Relaxed structures from a DFT study of S at the (20-21)[1-210] symmetric tilt grain boundary in hcp Ru

They can include metastable forms and reference structures, such as a clean host or a free molecule. Learned potentials proposed many of the starting structures, and made any amorphous part.

A periodic cell (Ru131S), relaxed in r2SCAN with the first 18 atoms held:
132
Lattice="8.1123 0 0 -4.0562 8.8405 0 0 0 25.0707" pbc="T T T"
Ru 1.352 1.648 0
Ru 4.056 1.648 0
Ru 6.76 1.648 0
Ru -1.352 8.221 0
Ru 1.352 8.221 0
Ru 4.056 8.221 0
Ru -1.352 4.112 1.175
Ru 1.352 4.112 1.175
Ru 4.056 4.112 1.175
Ru -2.704 6.351 1.331
Ru 0 6.351 1.331
Ru 2.704 6.351 1.331
Ru -2.704 6.351 23.74
Ru 0 6.351 23.74
Ru 2.704 6.351 23.74
Ru -1.352 4.112 23.895
Ru 1.352 4.112 23.895
Ru 4.056 4.112 23.895
Ru 1.348 0 2.207
Ru 4.054 0 2.206
Ru 6.759 0.001 2.207
Ru 0 2.245 2.369
Ru 2.704 2.244 2.369
Ru 5.409 2.245 2.369
Ru -0.001 4.709 3.39
Ru 2.703 4.708 3.39
Ru 5.408 4.708 3.391
Ru -1.352 6.989 3.522
Ru 1.352 6.989 3.522
Ru 4.056 6.99 3.525
Ru -0.002 0.609 4.485
Ru 2.704 0.607 4.485
Ru 5.403 0.607 4.485
Ru 1.354 2.858 4.665
Ru 4.056 2.86 4.667
Ru 6.759 2.857 4.665
Ru -1.354 5.346 5.62
Ru 1.347 5.346 5.619
Ru 4.053 5.347 5.624
Ru -2.703 7.608 5.809
Ru 0.001 7.603 5.814
Ru 2.703 7.608 5.809
Ru 1.352 1.222 6.733
Ru 4.053 1.215 6.743
Ru 6.754 1.222 6.735
Ru 0.001 3.481 6.917
Ru 2.699 3.485 6.931
Ru 5.415 3.486 6.931
Ru -2.705 5.974 7.873
Ru -0.003 5.97 7.883
Ru 2.701 5.975 7.872
Ru -1.35 8.211 8.074
Ru 1.35 8.211 8.073
Ru 4.057 8.223 8.053
Ru -0.002 1.838 9.016
Ru 2.706 1.832 9.021
Ru 5.402 1.831 9.021
Ru -1.368 4.115 9.141
Ru 1.366 4.114 9.141
Ru 4.055 4.117 9.137
Ru 4.053 6.601 10.149
Ru -1.342 6.577 10.227
Ru 1.338 6.58 10.226
Ru -2.697 8.812 10.338
Ru 2.698 8.812 10.338
Ru -0.001 8.815 10.355
Ru 1.358 2.472 11.212
Ru 4.053 2.473 11.203
Ru 6.747 2.471 11.212
S -0.002 4.479 11.169
Ru 2.786 4.733 11.376
Ru 5.321 4.734 11.375
Ru -0.001 0.619 12.537
Ru 2.694 0.634 12.544
Ru 5.417 0.635 12.545
Ru -2.71 7.199 12.546
Ru 2.702 7.201 12.547
Ru -0.002 7.225 12.569
Ru 0.001 4.752 13.561
Ru 2.722 4.732 13.716
Ru 5.39 4.732 13.716
Ru 1.344 2.486 13.871
Ru 4.053 2.487 13.869
Ru 6.764 2.488 13.871
Ru 4.056 0.006 14.737
Ru -2.705 8.833 14.744
Ru 2.704 8.832 14.743
Ru -1.343 6.595 14.88
Ru 1.341 6.596 14.881
Ru 4.055 6.594 14.913
Ru -1.339 4.146 15.887
Ru 1.338 4.145 15.887
Ru 4.056 4.13 15.924
Ru -0.001 1.853 16.05
Ru 2.698 1.862 16.054
Ru 5.412 1.861 16.053
Ru -1.352 8.234 17.01
Ru 1.351 8.234 17.011
Ru 4.056 8.229 17.019
Ru -2.701 5.98 17.191
Ru -0.001 5.981 17.186
Ru 2.698 5.98 17.191
Ru 0.001 3.494 18.143
Ru 2.701 3.496 18.145
Ru 5.413 3.495 18.145
Ru 1.349 1.234 18.336
Ru 4.054 1.235 18.336
Ru 6.759 1.234 18.336
Ru -2.702 7.616 19.263
Ru 0.001 7.615 19.262
Ru 2.703 7.616 19.263
Ru -1.353 5.355 19.449
Ru 1.348 5.355 19.449
Ru 4.054 5.356 19.447
Ru 1.352 2.868 20.405
Ru 4.056 2.867 20.404
Ru 6.762 2.867 20.404
Ru -0.001 0.616 20.586
Ru 2.703 0.616 20.584
Ru 5.407 0.617 20.586
Ru 1.351 6.997 21.55
Ru 4.056 6.995 21.548
Ru -1.353 6.996 21.55
Ru -0.001 4.716 21.68
Ru 2.704 4.716 21.679
Ru 5.408 4.716 21.679
Ru -0.001 2.249 22.701
Ru 2.703 2.249 22.699
Ru 5.408 2.249 22.7
Ru 1.349 0.005 22.865
Ru 4.054 0.005 22.865
Ru 6.758 0.004 22.864

A periodic cell (Ru131S), relaxed in r2SCAN with the first 18 atoms held:
132
Lattice="8.1123 0 0 -4.0562 8.8405 0 0 0 25.0707" pbc="T T T"
Ru 1.352 1.648 0
Ru 4.056 1.648 0
Ru 6.76 1.648 0
Ru -1.352 8.221 0
Ru 1.352 8.221 0
Ru 4.056 8.221 0
Ru -1.352 4.112 1.175
Ru 1.352 4.112 1.175
Ru 4.056 4.112 1.175
Ru -2.704 6.351 1.331
Ru 0 6.351 1.331
Ru 2.704 6.351 1.331
Ru -2.704 6.351 23.74
Ru 0 6.351 23.74
Ru 2.704 6.351 23.74
Ru -1.352 4.112 23.895
Ru 1.352 4.112 23.895
Ru 4.056 4.112 23.895
Ru 1.35 0.003 2.204
Ru 4.052 0.005 2.205
Ru 6.76 0.005 2.204
Ru 0.001 2.248 2.364
Ru 2.704 2.248 2.364
Ru 5.408 2.247 2.368
Ru -0.001 4.715 3.385
Ru 2.704 4.715 3.385
Ru 5.408 4.712 3.385
Ru -1.352 6.995 3.515
Ru 1.352 6.997 3.518
Ru 4.056 6.996 3.515
Ru -0.003 0.613 4.477
Ru 2.703 0.613 4.475
Ru 5.407 0.617 4.48
Ru 1.353 2.866 4.655
Ru 4.058 2.862 4.66
Ru 6.76 2.862 4.662
Ru -1.356 5.355 5.61
Ru 1.349 5.356 5.612
Ru 4.053 5.354 5.609
Ru -2.704 7.612 5.8
Ru 0.001 7.618 5.799
Ru 2.705 7.618 5.801
Ru 1.349 1.232 6.733
Ru 4.039 1.237 6.745
Ru 6.775 1.24 6.746
Ru 0.001 3.496 6.904
Ru 2.703 3.494 6.905
Ru 5.41 3.5 6.906
Ru -2.707 5.972 7.871
Ru -0.001 5.983 7.866
Ru 2.698 5.982 7.865
Ru -1.354 8.217 8.049
Ru 1.354 8.223 8.043
Ru 4.057 8.212 8.056
Ru -0.01 1.844 8.973
Ru 2.724 1.843 8.965
Ru 5.408 1.838 8.999
Ru -1.338 4.124 9.14
Ru 1.36 4.146 9.142
Ru 4.045 4.118 9.143
Ru 1.348 6.598 10.149
Ru -1.377 6.613 10.156
Ru 4.056 6.594 10.179
Ru 4.047 0.007 10.32
Ru 6.771 0 10.32
Ru -2.697 8.836 10.336
Ru 4.075 2.479 11.19
Ru 6.71 2.483 11.199
Ru 2.71 4.747 11.314
Ru 5.41 4.734 11.349
Ru -0.01 4.773 11.332
S 1.043 2.634 11.611
Ru -0.026 0.605 12.537
Ru 2.749 0.601 12.531
Ru 5.403 0.596 12.534
Ru -2.711 7.195 12.526
Ru -0.008 7.176 12.545
Ru 2.693 7.169 12.543
Ru -0.007 4.734 13.728
Ru 2.706 4.72 13.713
Ru 5.405 4.722 13.708
Ru 1.343 2.474 13.9
Ru 4.046 2.475 13.864
Ru 6.743 2.473 13.879
Ru -2.702 8.818 14.746
Ru -0.004 8.826 14.745
Ru 2.707 8.821 14.743
Ru -1.355 6.581 14.91
Ru 1.352 6.585 14.915
Ru 4.056 6.582 14.907
Ru -1.355 4.12 15.928
Ru 1.354 4.115 15.93
Ru 4.054 4.119 15.926
Ru -0.004 1.84 16.072
Ru 2.708 1.835 16.076
Ru 5.407 1.837 16.055
Ru -1.352 8.219 17.025
Ru 1.351 8.219 17.023
Ru 4.054 8.221 17.02
Ru -2.708 5.97 17.199
Ru -0.003 5.969 17.203
Ru 2.702 5.968 17.2
Ru 0 3.482 18.159
Ru 2.705 3.481 18.159
Ru 5.408 3.48 18.157
Ru 1.348 1.223 18.341
Ru 4.054 1.222 18.348
Ru 6.757 1.221 18.346
Ru -2.704 7.605 19.27
Ru 0.001 7.605 19.272
Ru 2.705 7.606 19.271
Ru -1.355 5.346 19.457
Ru 1.349 5.347 19.456
Ru 4.053 5.346 19.458
Ru 1.352 2.858 20.412
Ru 4.057 2.858 20.415
Ru 6.76 2.859 20.414
Ru -0.002 0.609 20.592
Ru 2.703 0.609 20.593
Ru 5.407 0.608 20.592
Ru -1.353 6.99 21.554
Ru 1.352 6.99 21.554
Ru 4.056 6.99 21.554
Ru -0.001 4.71 21.684
Ru 2.704 4.71 21.684
Ru 5.408 4.711 21.684
Ru 0 2.245 22.706
Ru 2.704 2.245 22.707
Ru 5.408 2.245 22.705
Ru 1.35 0.002 22.866
Ru 4.054 0.002 22.867
Ru 6.76 0.001 22.867

A periodic cell (Ru131S), relaxed in r2SCAN with the first 18 atoms held:
132
Lattice="8.1123 0 0 -4.0562 8.8405 0 0 0 25.0707" pbc="T T T"
Ru 1.352 1.648 0
Ru 4.056 1.648 0
Ru 6.76 1.648 0
Ru -1.352 8.221 0
Ru 1.352 8.221 0
Ru 4.056 8.221 0
Ru -1.352 4.112 1.175
Ru 1.352 4.112 1.175
Ru 4.056 4.112 1.175
Ru -2.704 6.351 1.331
Ru 0 6.351 1.331
Ru 2.704 6.351 1.331
Ru -2.704 6.351 23.74
Ru 0 6.351 23.74
Ru 2.704 6.351 23.74
Ru -1.352 4.112 23.895
Ru 1.352 4.112 23.895
Ru 4.056 4.112 23.895
Ru 1.349 0.004 2.202
Ru 4.053 0.004 2.201
Ru 6.758 0.004 2.202
Ru 0 2.247 2.366
Ru 2.704 2.247 2.363
Ru 5.408 2.247 2.362
Ru -0.001 4.714 3.384
Ru 2.701 4.714 3.385
Ru 5.408 4.714 3.385
Ru -1.353 6.994 3.513
Ru 1.352 6.994 3.514
Ru 4.055 6.993 3.515
Ru -0.003 0.612 4.476
Ru 2.701 0.611 4.477
Ru 5.405 0.612 4.477
Ru 1.353 2.861 4.652
Ru 4.056 2.864 4.653
Ru 6.76 2.862 4.652
Ru -1.358 5.349 5.606
Ru 1.35 5.349 5.606
Ru 4.052 5.349 5.609
Ru -2.706 7.608 5.797
Ru 0.001 7.61 5.794
Ru 2.706 7.608 5.797
Ru 1.348 1.228 6.721
Ru 4.052 1.231 6.72
Ru 6.757 1.229 6.721
Ru 0.001 3.484 6.908
Ru 2.705 3.489 6.909
Ru 5.409 3.488 6.91
Ru -2.697 5.978 7.876
Ru -0.002 5.972 7.87
Ru 2.692 5.979 7.876
Ru -1.352 8.232 8.033
Ru 1.35 8.232 8.034
Ru 4.056 8.229 8.038
Ru -0.003 1.833 9.01
Ru 2.703 1.853 9.004
Ru 5.404 1.854 9.005
Ru -1.35 4.102 9.132
Ru 1.347 4.102 9.131
Ru 4.054 4.121 9.147
Ru -1.367 6.58 10.101
Ru 1.36 6.58 10.102
Ru 4.053 6.589 10.15
Ru 4.055 0.013 10.287
Ru -2.695 8.829 10.319
Ru 2.694 8.829 10.319
Ru 1.35 2.475 11.207
Ru 4.051 2.474 11.208
Ru 6.753 2.476 11.207
Ru 2.691 4.723 11.342
Ru 5.418 4.724 11.342
Ru -0.001 4.731 11.37
Ru -0.002 0.618 12.533
Ru 2.671 0.613 12.522
Ru 5.434 0.614 12.522
Ru -2.766 7.162 12.525
Ru 2.756 7.163 12.523
S 0.012 7.318 13.092
Ru -0.003 4.68 13.657
Ru 2.71 4.707 13.704
Ru 5.398 4.708 13.705
Ru 1.356 2.473 13.868
Ru 4.053 2.47 13.868
Ru 6.748 2.474 13.867
Ru -2.714 8.832 14.745
Ru 2.712 8.832 14.745
Ru 4.055 0.019 14.824
Ru -1.381 6.562 14.946
Ru 1.378 6.561 14.947
Ru 4.055 6.568 14.919
Ru -1.355 4.11 15.933
Ru 1.352 4.11 15.933
Ru 4.054 4.113 15.932
Ru -0.002 1.843 16.054
Ru 2.695 1.859 16.078
Ru 5.415 1.86 16.077
Ru -1.358 8.23 17.031
Ru 1.356 8.231 17.032
Ru 4.055 8.227 17.03
Ru -2.708 5.971 17.206
Ru -0.001 5.972 17.195
Ru 2.704 5.971 17.208
Ru 0 3.487 18.157
Ru 2.702 3.486 18.163
Ru 5.41 3.486 18.163
Ru 4.053 1.23 18.349
Ru 1.348 1.228 18.351
Ru 6.76 1.228 18.351
Ru -2.705 7.61 19.278
Ru 0 7.61 19.269
Ru 2.706 7.61 19.279
Ru -1.356 5.35 19.463
Ru 1.351 5.351 19.463
Ru 4.054 5.351 19.46
Ru 1.352 2.862 20.417
Ru 4.056 2.863 20.416
Ru 6.761 2.862 20.417
Ru -0.001 0.612 20.595
Ru 2.703 0.61 20.594
Ru 5.407 0.611 20.594
Ru -1.353 6.993 21.556
Ru 1.351 6.993 21.556
Ru 4.055 6.993 21.556
Ru -0.001 4.714 21.685
Ru 2.701 4.713 21.687
Ru 5.409 4.713 21.687
Ru -0.001 2.246 22.706
Ru 2.703 2.246 22.707
Ru 5.407 2.246 22.707
Ru 1.35 0.003 22.87
Ru 4.054 0.003 22.868
Ru 6.757 0.003 22.87

A periodic cell (Ru131S), relaxed in r2SCAN with the first 18 atoms held:
132
Lattice="8.1123 0 0 -4.0562 8.8405 0 0 0 25.0707" pbc="T T T"
Ru 1.352 1.648 0
Ru 4.056 1.648 0
Ru 6.76 1.648 0
Ru -1.352 8.221 0
Ru 1.352 8.221 0
Ru 4.056 8.221 0
Ru -1.352 4.112 1.175
Ru 1.352 4.112 1.175
Ru 4.056 4.112 1.175
Ru -2.704 6.351 1.331
Ru 0 6.351 1.331
Ru 2.704 6.351 1.331
Ru -2.704 6.351 23.74
Ru 0 6.351 23.74
Ru 2.704 6.351 23.74
Ru -1.352 4.112 23.895
Ru 1.352 4.112 23.895
Ru 4.056 4.112 23.895
Ru 1.349 0.003 2.207
Ru 4.053 0.003 2.207
Ru 6.757 0.003 2.207
Ru 0 2.247 2.368
Ru 2.704 2.247 2.37
Ru 5.408 2.248 2.37
Ru -0.001 4.713 3.391
Ru 2.703 4.713 3.39
Ru 5.407 4.713 3.39
Ru -1.354 6.993 3.524
Ru 1.353 6.994 3.523
Ru 4.055 6.994 3.522
Ru -0.003 0.611 4.486
Ru 2.701 0.612 4.489
Ru 5.405 0.613 4.489
Ru 1.353 2.863 4.663
Ru 4.056 2.863 4.665
Ru 6.76 2.862 4.664
Ru -1.356 5.352 5.619
Ru 1.348 5.352 5.619
Ru 4.053 5.351 5.619
Ru -2.702 7.612 5.812
Ru 0 7.612 5.813
Ru 2.703 7.612 5.811
Ru 1.346 1.232 6.738
Ru 4.053 1.226 6.742
Ru 6.76 1.231 6.738
Ru 0.001 3.49 6.924
Ru 2.703 3.487 6.922
Ru 5.41 3.487 6.921
Ru -2.706 5.977 7.877
Ru -0.003 5.976 7.88
Ru 2.701 5.978 7.877
Ru -1.37 8.233 8.08
Ru 1.37 8.233 8.079
Ru 4.057 8.229 8.067
Ru 5.413 1.85 9.022
Ru -0.003 1.853 9.038
Ru 2.695 1.85 9.022
Ru -1.349 4.122 9.149
Ru 1.346 4.122 9.149
Ru 4.055 4.122 9.147
Ru -1.355 6.581 10.164
Ru 1.351 6.582 10.164
Ru 4.055 6.589 10.166
Ru 0 8.832 10.328
Ru 1.355 0.001 10.355
Ru 6.759 0 10.357
Ru 4.053 2.489 11.199
Ru 1.335 2.502 11.252
Ru 6.77 2.503 11.251
Ru 2.696 4.702 11.345
Ru 5.413 4.703 11.347
Ru -0.001 4.729 11.367
S 8.104 0.017 12.532
Ru 2.809 0.636 12.536
Ru 5.3 0.635 12.536
Ru -2.646 7.102 12.534
Ru 2.638 7.096 12.535
Ru -0.004 7.192 12.534
Ru 0 4.731 13.705
Ru 2.697 4.705 13.727
Ru 5.414 4.706 13.726
Ru 1.337 2.502 13.819
Ru 6.771 2.505 13.819
Ru 4.054 2.49 13.871
Ru 1.354 0.001 14.715
Ru 6.758 0.002 14.714
Ru -0.001 8.833 14.742
Ru -1.354 6.583 14.908
Ru 1.351 6.583 14.908
Ru 4.055 6.591 14.905
Ru -1.349 4.122 15.923
Ru 1.346 4.122 15.922
Ru 4.055 4.123 15.924
Ru 5.414 1.85 16.048
Ru -0.001 1.853 16.031
Ru 2.696 1.851 16.048
Ru -1.372 8.234 16.991
Ru 1.369 8.233 16.991
Ru 4.055 8.231 17.005
Ru -2.706 5.979 17.194
Ru -0.002 5.977 17.19
Ru 2.701 5.979 17.194
Ru 0.001 3.491 18.147
Ru 2.704 3.487 18.15
Ru 5.41 3.488 18.149
Ru 1.347 1.232 18.333
Ru 4.054 1.225 18.328
Ru 6.76 1.232 18.332
Ru -2.703 7.613 19.26
Ru 0.001 7.612 19.258
Ru 2.704 7.612 19.26
Ru -1.354 5.353 19.452
Ru 1.349 5.352 19.451
Ru 4.054 5.351 19.452
Ru 1.352 2.862 20.407
Ru 4.056 2.863 20.406
Ru 6.76 2.863 20.408
Ru -0.001 0.611 20.584
Ru 2.703 0.613 20.581
Ru 5.407 0.613 20.581
Ru -1.354 6.995 21.548
Ru 1.352 6.994 21.548
Ru 4.055 6.995 21.549
Ru -0.001 4.714 21.679
Ru 2.703 4.714 21.68
Ru 5.407 4.714 21.68
Ru -0.001 2.248 22.702
Ru 2.703 2.248 22.7
Ru 5.407 2.247 22.7
Ru 1.349 0.003 22.864
Ru 4.054 0.003 22.864
Ru 6.758 0.004 22.864

A periodic cell (Ru131S), relaxed in r2SCAN with the first 18 atoms held:
132
Lattice="8.1123 0 0 -4.0562 8.8405 0 0 0 25.0707" pbc="T T T"
Ru 1.352 1.648 0
Ru 4.056 1.648 0
Ru 6.76 1.648 0
Ru -1.352 8.221 0
Ru 1.352 8.221 0
Ru 4.056 8.221 0
Ru -1.352 4.112 1.175
Ru 1.352 4.112 1.175
Ru 4.056 4.112 1.175
Ru -2.704 6.351 1.331
Ru 0 6.351 1.331
Ru 2.704 6.351 1.331
Ru -2.704 6.351 23.74
Ru 0 6.351 23.74
Ru 2.704 6.351 23.74
Ru -1.352 4.112 23.895
Ru 1.352 4.112 23.895
Ru 4.056 4.112 23.895
Ru 1.349 0.001 2.204
Ru -0.002 8.839 2.205
Ru 2.7 8.839 2.205
Ru -0.001 2.244 2.365
Ru 2.704 2.244 2.365
Ru 5.407 2.245 2.373
Ru -0.002 4.711 3.386
Ru 2.704 4.71 3.385
Ru 5.407 4.714 3.388
Ru -1.355 6.993 3.519
Ru 1.351 6.988 3.526
Ru 4.056 6.992 3.519
Ru -0.003 0.605 4.481
Ru 2.702 0.605 4.48
Ru 5.406 0.595 4.487
Ru 4.061 2.855 4.649
Ru 6.756 2.855 4.648
Ru 1.352 2.855 4.656
Ru -1.362 5.35 5.613
Ru 1.348 5.358 5.613
Ru 4.059 5.351 5.612
Ru -2.704 7.604 5.811
Ru 0.001 7.603 5.812
Ru 2.703 7.604 5.812
Ru 1.349 1.209 6.732
Ru 4.054 1.212 6.732
Ru 6.754 1.212 6.733
Ru -0.026 3.469 6.874
Ru 2.73 3.469 6.873
Ru 5.407 3.473 6.923
Ru -2.708 5.992 7.873
Ru 0.006 5.957 7.91
Ru 2.692 5.96 7.909
Ru -1.35 8.216 8.065
Ru 1.35 8.205 8.079
Ru 4.053 8.217 8.065
S 1.354 4.011 8.677
Ru -0.008 1.832 9.029
Ru 2.708 1.831 9.029
Ru 5.406 1.843 9.018
Ru -1.435 4.127 9.174
Ru 4.133 4.127 9.175
Ru -1.347 6.596 10.19
Ru 4.047 6.597 10.19
Ru 1.349 6.659 10.205
Ru 1.35 0.015 10.343
Ru 4.044 0.014 10.341
Ru 6.77 0.014 10.339
Ru 1.348 2.514 11.216
Ru 4.046 2.491 11.217
Ru 6.76 2.492 11.216
Ru 2.647 4.709 11.348
Ru 0.052 4.707 11.35
Ru 5.404 4.746 11.388
Ru 0.005 0.63 12.545
Ru 2.696 0.631 12.546
Ru 5.406 0.631 12.545
Ru -2.708 7.199 12.549
Ru -0.009 7.218 12.54
Ru 2.705 7.218 12.541
Ru -0.013 4.749 13.69
Ru 2.717 4.749 13.69
Ru 5.408 4.741 13.727
Ru 1.349 2.509 13.863
Ru 4.05 2.501 13.869
Ru 6.759 2.5 13.869
Ru 1.351 0.008 14.747
Ru 4.056 0.009 14.748
Ru 6.759 0.009 14.748
Ru -1.355 6.607 14.911
Ru 1.351 6.603 14.898
Ru 4.056 6.608 14.911
Ru -1.349 4.134 15.93
Ru 1.351 4.139 15.906
Ru 4.051 4.135 15.931
Ru -0.001 1.858 16.061
Ru 2.702 1.858 16.061
Ru 5.407 1.86 16.057
Ru -1.353 8.238 17.023
Ru 1.351 8.238 17.018
Ru 4.055 8.238 17.023
Ru -2.706 5.987 17.198
Ru 0.001 5.985 17.195
Ru 2.699 5.985 17.195
Ru 0.001 3.498 18.154
Ru 2.705 3.497 18.154
Ru 5.409 3.497 18.154
Ru 1.349 1.239 18.343
Ru 4.053 1.237 18.341
Ru 6.757 1.237 18.342
Ru -2.703 7.618 19.268
Ru 0.001 7.619 19.268
Ru 2.704 7.618 19.268
Ru -1.355 5.359 19.454
Ru 1.35 5.358 19.455
Ru 4.053 5.359 19.455
Ru 1.352 2.868 20.412
Ru 4.056 2.869 20.41
Ru 6.761 2.869 20.41
Ru -0.002 0.618 20.59
Ru 2.704 0.617 20.59
Ru 5.407 0.618 20.59
Ru -1.353 6.997 21.553
Ru 1.351 6.998 21.554
Ru 4.055 6.997 21.553
Ru -0.001 4.717 21.683
Ru 2.703 4.717 21.682
Ru 5.407 4.717 21.683
Ru -0.001 2.249 22.704
Ru 2.703 2.249 22.703
Ru 5.408 2.249 22.704
Ru 1.349 0.006 22.867
Ru 4.054 0.005 22.867
Ru 6.758 0.005 22.867

A periodic cell (Ru131S), relaxed in r2SCAN with the first 18 atoms held:
132
Lattice="8.1123 0 0 -4.0562 8.8405 0 0 0 25.0707" pbc="T T T"
Ru 1.352 1.648 0
Ru 4.056 1.648 0
Ru 6.76 1.648 0
Ru -1.352 8.221 0
Ru 1.352 8.221 0
Ru 4.056 8.221 0
Ru -1.352 4.112 1.175
Ru 1.352 4.112 1.175
Ru 4.056 4.112 1.175
Ru -2.704 6.351 1.331
Ru 0 6.351 1.331
Ru 2.704 6.351 1.331
Ru -2.704 6.351 23.74
Ru 0 6.351 23.74
Ru 2.704 6.351 23.74
Ru -1.352 4.112 23.895
Ru 1.352 4.112 23.895
Ru 4.056 4.112 23.895
Ru 1.349 0.005 2.202
Ru 4.054 0.006 2.203
Ru 6.758 0.005 2.202
Ru 2.705 2.248 2.368
Ru 5.408 2.248 2.367
Ru 0 2.252 2.372
Ru -0.001 4.718 3.387
Ru 2.703 4.715 3.386
Ru 5.406 4.715 3.386
Ru -1.351 6.997 3.516
Ru 1.351 6.998 3.517
Ru 4.055 6.998 3.523
Ru -0.002 0.622 4.48
Ru 2.701 0.619 4.479
Ru 5.407 0.619 4.478
Ru 1.351 2.873 4.657
Ru 4.056 2.871 4.665
Ru 6.76 2.874 4.657
Ru -1.356 5.361 5.613
Ru 1.35 5.36 5.612
Ru 4.054 5.353 5.622
Ru -2.708 7.618 5.793
Ru 0.001 7.619 5.797
Ru 2.709 7.617 5.792
Ru 1.343 1.246 6.721
Ru 6.763 1.247 6.721
Ru 4.054 1.252 6.724
Ru 0.001 3.503 6.922
Ru 2.704 3.497 6.92
Ru 5.409 3.496 6.92
Ru -2.71 5.975 7.872
Ru -0.001 5.975 7.875
Ru 2.705 5.976 7.872
Ru -1.375 8.234 8.019
Ru 1.377 8.232 8.017
Ru 4.057 8.228 8.05
Ru -0.003 1.88 9.012
Ru 2.703 1.867 9.039
Ru 5.404 1.869 9.038
Ru -1.356 4.141 9.158
Ru 1.355 4.138 9.158
Ru 4.054 4.123 9.162
S 0.007 8.7 9.874
Ru -1.345 6.621 10.199
Ru 1.341 6.619 10.197
Ru 4.054 6.59 10.165
Ru 1.265 0.012 10.345
Ru 6.844 0.013 10.343
Ru 1.352 2.499 11.221
Ru 4.051 2.513 11.233
Ru 6.752 2.5 11.22
Ru -0.001 4.744 11.374
Ru 2.702 4.751 11.366
Ru 5.406 4.752 11.364
Ru 2.704 0.602 12.519
Ru 5.401 0.602 12.516
Ru -2.703 7.185 12.541
Ru 2.694 7.185 12.542
Ru -0.001 0.618 12.551
Ru -0.005 7.14 12.605
Ru -0.001 4.693 13.732
Ru 2.704 4.716 13.719
Ru 5.405 4.717 13.717
Ru 1.363 2.47 13.869
Ru 4.053 2.466 13.873
Ru 6.743 2.469 13.869
Ru -2.691 8.821 14.732
Ru -0.001 8.818 14.744
Ru 2.687 8.82 14.731
Ru -1.353 6.571 14.921
Ru 1.347 6.571 14.921
Ru 4.053 6.584 14.914
Ru -1.358 4.106 15.933
Ru 1.354 4.106 15.934
Ru 4.054 4.109 15.928
Ru -0.003 1.829 16.051
Ru 2.702 1.83 16.062
Ru 5.405 1.831 16.062
Ru -1.355 8.214 17.022
Ru 1.351 8.214 17.022
Ru 4.054 8.217 17.015
Ru -2.708 5.965 17.2
Ru -0.003 5.962 17.202
Ru 2.702 5.964 17.2
Ru 0 3.475 18.156
Ru 2.706 3.478 18.16
Ru 5.407 3.477 18.16
Ru 1.349 1.218 18.342
Ru 4.053 1.217 18.344
Ru 6.757 1.218 18.342
Ru -2.703 7.602 19.269
Ru 0 7.601 19.27
Ru 2.703 7.602 19.27
Ru -1.355 5.342 19.457
Ru 1.349 5.342 19.457
Ru 4.053 5.344 19.459
Ru 1.352 2.856 20.413
Ru 4.056 2.855 20.414
Ru 6.76 2.855 20.413
Ru -0.002 0.606 20.59
Ru 2.702 0.606 20.591
Ru 5.406 0.606 20.591
Ru -1.354 6.989 21.553
Ru 1.351 6.989 21.552
Ru 4.055 6.988 21.555
Ru -0.001 4.709 21.683
Ru 2.702 4.709 21.684
Ru 5.407 4.708 21.684
Ru -0.001 2.244 22.706
Ru 2.703 2.244 22.705
Ru 5.407 2.244 22.706
Ru 1.35 0 22.866
Ru 4.054 0.001 22.866
Ru 6.758 0 22.866
